{"formula": "amorphous InGaZnO4 of low density (5.53 g/cm³)", "case": "O atom (bonded to 1 In and 2 Ga; 2.21 Å from the defect) at interstitial H (charge +1; as a hydroxyl; nearest metals Ga at 2.3 Å, Zn at 2.6 Å, Zn at 2.7 Å, Ga at 2.9 Å and In at 3.1 Å)", "xc": "DFT-r2SCAN", "remark": "such values missed their lab check; a learned potential made the glass", "electric quadrupole coupling constant C_Q of the O-17 nucleus [MHz]": 4.89, "EFG tensor asymmetry": 0.67}